First-principles data

Al2O3 on As-terminated In0.5Ga0.5As(001), As atom (bonded to 1 As at 2.44 Å, 1 Al at 2.46 Å, 1 Ga at 2.60 Å and 1 In at 2.70 Å; 4.3 Å from the defect's centre; 1.2 Å into the In0.5Ga0.5As from the interface) at a regular As-As bond with added 2 H (charge +2; 1.1 Å into the In0.5Ga0.5As from the interface) in a stack by HSE06 ΔSCF (remark: atoms' shifts narrowly missed their lab check; one small model of the interface; the alloy is an ordered stand-in; atoms move off their sites) → shift in the arsenic 3d core-electron binding energy from its mean inside the pristine In0.5Ga0.5As 1.02 eV
zinc-blende GaAs (space group F-43m), Ga on As's site next to Mg on Ga's site, charge +3, atom: As with 4 Ga at 2.49 to 2.53 Å and 1 Mg at 2.74 Å, 2.7 Å from the defect by HSE06 ΔSCF on r2SCAN geometries (remark: such values missed their lab check; one k-point can split like atoms by about 0.3 eV) → As 3d core-level shift (CLS) referenced to the ideal bulk crystal 0.81 eV
4H-SiC (space group No. 186), pair made of an arsenic dopant on a silicon site and fluorine at an interstitial site, 4H polytype, charge 0, on the Si site with 4 C at 1.88 to 1.89 Å, atom: As with 4 C at 1.93 to 1.95 Å, part of the defect by PBEsol ΔSCF on r2SCAN geometries (remark: such values missed their lab check) → As 3d core-level shift with respect to As_Si in the +1 charge state -0.40 eV
AlAs, copper dopant on an aluminum site, charge -2, atom: As with 1 Cu at 2.39 Å and 3 Al at 2.41 Å, 2.4 Å from the defect by PBEsol ΔSCF on r2SCAN geometries (remark: such values missed their lab check; one k-point can split like atoms by about 0.3 eV) → As 3d core-level shift (CLS) referenced to the ideal bulk crystal -1.09 eV
CuAu-type GaInAs2, beryllium dopant on a gallium site, In and Ga in alternate (001) planes (the real alloy is mostly random), charge -1, atom: As with 1 Be at 2.32 Å, 1 Ga at 2.47 Å and 2 In at 2.61 Å, 2.3 Å from the defect by r2SCAN ΔSCF (remark: such values missed their lab check; one k-point can split like atoms by about 0.3 eV) → As 3d core-level shift (CLS) referenced to the ideal bulk crystal -0.41 eV, initial-state As 3d binding-energy shift with respect to the pristine crystal -0.45 eV, screening contribution to the As 3d binding-energy shift with respect to the pristine crystal 0.04 eV
Al2O3 film on the Ga-terminated GaAs(001) substrate, As atom (bonded to 3 Ga at 2.37 to 2.46 Å and 1 Mg at 2.50 Å; bonded to the added Mg; 2.2 Å into the GaAs from the interface) at a Ga dangling bond (backed by two As and one O) with Mg in place of the Ga (charge 0; at the interface) in a stack by PBEsol ΔSCF on HSE06 geometries (remark: atoms' shifts narrowly missed their lab check; one small model of the interface; includes a wider rearrangement of the stack; atoms move off their sites; the defect has rebonded away from its first site) → As 3d core-level shift relative to the same atom in the defect-free structure -0.26 eV, As 3d chemical shift due to initial-state effects, relative to the same atom in the defect-free system -0.37 eV, final-state component of the As 3d CLS vs. the same atom in the defect-free cell 0.11 eV